First-principles data

crystal & space group & case & theory & remark & result \\
\hline
m-zirconium oxide & - & substitutional N impurity at the O site neighboring a substitutional Cl impurity at the O site & r2SCAN & Cl_O–N_O(+6) may not be converged & E_bind for Cl(O)⁺ + N(O)⁵⁺ ⇌ (Cl(O)-N(O))⁶⁺ (energy cost of separating the pair) 0.08 eV \\
bixbyite indium sesquioxide & - & interstitial F atom neighboring a substitutional Mo impurity at the In site & r2SCAN & F_i can rearrange into a lower defect & E_bind for Mo(In)²⁺ + Fᵢ⁻ ⇌ (Mo(In)-Fᵢ)⁺ (energy cost of separating the pair) 0.97 eV; E_bind for Mo(In)⁺ + Fᵢ⁻ ⇌ (Mo(In)-Fᵢ)⁰ (energy cost of separating the pair) 0.69 eV \\
2H-molybdenum(IV) sulfide & - & S vacancy neighboring a substitutional Ti impurity at the Mo site & HSE06 & - & E_bind for Ti(Mo)⁰ + V(S)⁰ ⇌ (Ti(Mo)-V(S))⁰ (energy cost of separating the pair) 0.41 eV; E_bind for Ti(Mo)⁻ + V(S)⁰ ⇌ (Ti(Mo)-V(S))⁻ (energy cost of separating the pair) 0.39 eV; E_bind for Ti(Mo)²⁻ + V(S)⁰ ⇌ (Ti(Mo)-V(S))²⁻ (energy cost of separating the pair) 0.27 eV \\
wurtzite gallium(III) nitride & P6₃mc & interstitial Ga neighboring a substitutional In impurity at the Ga site & HSE06 & the host may rearrange around In_Ga–Ga_i(-1) & E_bind for n-type limit, EF = Ec (energy cost of separating the pair) 0.20 eV \\
4H-silicon carbide & P6₃mc & substitutional O impurity at the C site neighboring a substitutional Ge impurity at the Si site & HSE06 & - & E_bind for Ge(Si)⁰ + O(C)²⁺ ⇌ (Ge(Si)-O(C))²⁺ (energy cost of separating the pair) 0.11 eV; E_bind for Ge(Si)⁰ + O(C)⁺ ⇌ (Ge(Si)-O(C))⁺ (energy cost of separating the pair) 0.38 eV; E_bind for Ge(Si)⁰ + O(C)⁰ ⇌ (Ge(Si)-O(C))⁰ (energy cost of separating the pair) 0.52 eV \\
monoclinic hafnium dioxide & - & O vacancy neighboring a substitutional Nb impurity at the Hf site & PBE0 & - & E_bind for Nb(Hf)⁺ + V(O)²⁺ ⇌ (Nb(Hf)-V(O))³⁺ (energy cost of separating the pair) -0.35 eV; E_bind for Nb(Hf)⁺ + V(O)⁺ ⇌ (Nb(Hf)-V(O))²⁺ (energy cost of separating the pair) 0.23 eV; E_bind for Nb(Hf)⁰ + V(O)⁺ ⇌ (Nb(Hf)-V(O))⁺ (energy cost of separating the pair) 0.47 eV; E_bind for Nb(Hf)⁰ + V(O)⁰ ⇌ (Nb(Hf)-V(O))⁰ (energy cost of separating the pair) 0.61 eV; E_bind for Nb(Hf)⁻ + V(O)⁰ ⇌ (Nb(Hf)-V(O))⁻ (energy cost of separating the pair) 0.52 eV; E_bind for Nb(Hf)⁻ + V(O)⁻ ⇌ (Nb(Hf)-V(O))²⁻ (energy cost of separating the pair) 0.47 eV \\
theta-aluminium oxide & - & interstitial H atom neighboring a substitutional Mg impurity at the Al site & HSE06 & - & E_bind for Mg(Al)⁰ + Hᵢ⁺ ⇌ (Mg(Al)-Hᵢ)⁺ (energy cost of separating the pair) 0.45 eV; E_bind for Mg(Al)⁻ + Hᵢ⁺ ⇌ (Mg(Al)-Hᵢ)⁰ (energy cost of separating the pair) 0.86 eV; E_bind for Mg(Al)⁻ + Hᵢ⁻ ⇌ (Mg(Al)-Hᵢ)²⁻ (energy cost of separating the pair) -0.41 eV \\
HfZrO4 & Pc & Si on Hf's site next to Sr on Hf's site, an ordered alloy & PBE0 & - & E_bind for Si(Hf)⁰ + Sr(Hf)²⁻ ⇌ (Si(Hf)-Sr(Hf))²⁻ (energy cost of separating the pair) 0.81 eV \\
diamond cubic Si & Fd-3m & Au on Si's site next to Bi on Si's site & HSE06 & - & E_bind for p-type limit, EF = Ev (energy cost of separating the pair) 0.06 eV; E_bind for EF = Ev + Eg/2 (energy cost of separating the pair) 0.57 eV; E_bind for n-type limit, EF = Ec (energy cost of separating the pair) 1.07 eV; E_bind for neutral pair from neutral constituents (energy cost of separating the pair) 1.10 eV \\
ZB indium(III) phosphide & - & substitutional Si impurity at the In site neighboring a substitutional S impurity at the P site & HSE06 & - & E_bind for p-type limit, EF = Ev (energy cost of separating the pair) -0.62 eV; E_bind for EF = Ev + Eg/2 (energy cost of separating the pair) -0.62 eV; E_bind for n-type limit, EF = Ec (energy cost of separating the pair) -0.60 eV; E_bind for neutral pair from neutral constituents (energy cost of separating the pair) -0.60 eV \\
B4 zinc(II) oxide & - & substitutional S impurity at the O site neighboring a substitutional Al impurity at the Zn site & PBE0 & - & E_bind for Al(Zn)⁺ + S(O)⁰ ⇌ (Al(Zn)-S(O))⁺ (energy cost of separating the pair) -0.50 eV \\
zinc-blende GaAs & F-43m & In on Ga's site next to a vacancy of As & HSE06 & v_As can rearrange into a lower defect & E_bind for p-type limit, EF = Ev (energy cost of separating the pair) 0.48 eV; E_bind for EF = Ev + Eg/2 (energy cost of separating the pair) 0.62 eV; E_bind for n-type limit, EF = Ec (energy cost of separating the pair) 0.55 eV; E_bind for neutral pair from neutral constituents (energy cost of separating the pair) 0.73 eV \\
rutile germanium oxide & P4₂/mnm & substitutional Si impurity at the Ge site neighboring a substitutional F impurity at the O site & HSE06 & - & E_bind for p-type limit, EF = Ev (energy cost of separating the pair) 0.12 eV; E_bind for EF = Ev + Eg/2 (energy cost of separating the pair) 0.12 eV; E_bind for n-type limit, EF = Ec (energy cost of separating the pair) 0.12 eV; E_bind for neutral pair from neutral constituents (energy cost of separating the pair) 0.12 eV \\
c-boron arsenide & - & boron–arsenic divacancy & HSE06 & v_As–v_B can rearrange into a lower defect; v_As(+1) can rearrange into a lower defect & E_bind for V(As)⁺ + V(B)⁰ ⇌ (V(As)-V(B))⁺ (energy cost of separating the pair) 1.88 eV; E_bind for V(As)⁺ + V(B)⁻ ⇌ (V(As)-V(B))⁰ (energy cost of separating the pair) 2.48 eV \\
cubic yttrium(III) oxide & - & Y vacancy neighboring a substitutional F impurity at the O site & r2SCAN & the host may rearrange around F_O–v_Y(+1) & E_bind for F(O)⁺ + V(Y)⁰ ⇌ (F(O)-V(Y))⁺ (energy cost of separating the pair) 0.90 eV \\
hafnium orthosilicate (HfSiO₄) & I4₁/amd & substitutional P impurity at the Si site neighboring a substitutional F impurity at the O site & r2SCAN & - & E_bind for F(O)⁺ + P(Si)⁺ ⇌ (F(O)-P(Si))²⁺ (energy cost of separating the pair) -1.21 eV \\
low quartz (silicon dioxide) & - & substitutional S impurity at the O site neighboring a substitutional Al impurity at the Si site & HSE06 & Al_Si–S_O(+3) may not be converged; S_O(+2) may not be converged; the host may rearrange around S_O(+2) & E_bind for p-type limit, EF = Ev (energy cost of separating the pair) 4.02 eV \\
disilicon dinitride oxide (Si₂N₂O) & Cmc2₁ & Si vacancy neighboring antisite O on the N sublattice & r2SCAN & O_N–v_Si can rearrange into a lower defect; v_Si(-3) may not be converged; v_Si can rearrange into a lower defect & E_bind for O(N)⁺ + V(Si)³⁻ ⇌ (O(N)-V(Si))²⁻ (energy cost of separating the pair) 4.33 eV \\
zinc-blende aluminum arsenide & F4̄3m & interstitial H atom neighboring a substitutional Be impurity at the Al site & r2SCAN & - & E_bind for Be(Al)⁻ + Hᵢ⁺ ⇌ (Be(Al)-Hᵢ)⁰ (energy cost of separating the pair) 0.96 eV \\
C & Fd-3m & Si on C's site next to interstitial C & r2SCAN & - & E_bind for Si(C)⁰ + Cᵢ⁺ ⇌ (Si(C)-Cᵢ)⁺ (energy cost of separating the pair) 1.04 eV; E_bind for Si(C)⁰ + Cᵢ⁰ ⇌ (Si(C)-Cᵢ)⁰ (energy cost of separating the pair) 1.18 eV; E_bind for Si(C)⁰ + Cᵢ²⁻ ⇌ (Si(C)-Cᵢ)²⁻ (energy cost of separating the pair) 2.92 eV \\
monoclinic gallia & - & substitutional N impurity at the O site neighboring a substitutional Cl impurity at the O site & HSE06 & Cl_O–N_O(+4) may not be converged & E_bind for Fermi level at the host's own trapped hole's level (energy cost of separating the pair) -2.41 eV \\
calcium fluoride (CaF₂) & Fm3̄m & interstitial H atom neighboring a substitutional La impurity at the Ca site & r2SCAN & - & E_bind for La(Ca)⁺ + Hᵢ⁻ ⇌ (La(Ca)-Hᵢ)⁰ (energy cost of separating the pair) 1.02 eV \\
2H-WSe2 & P63/mmc & Nb on W's site next to O on Se's site & HSE06 & - & E_bind for Nb(W)⁻ + O(Se)⁰ + h⁺ ⇌ (Nb(W)-O(Se))⁰ (energy cost of separating the pair) 0.34 eV; E_bind for Nb(W)⁻ + O(Se)⁰ ⇌ (Nb(W)-O(Se))⁻ (energy cost of separating the pair) 0.20 eV \\
w-aluminum nitride & - & substitutional Sc impurity at the Al site neighboring a substitutional B impurity at the Al site & HSE06 & - & E_bind for p-type limit, EF = Ev (energy cost of separating the pair) 0.42 eV; E_bind for EF = Ev + Eg/2 (energy cost of separating the pair) 0.13 eV; E_bind for n-type limit, EF = Ec (energy cost of separating the pair) 0.20 eV; E_bind for neutral pair from neutral constituents (energy cost of separating the pair) 0.13 eV \\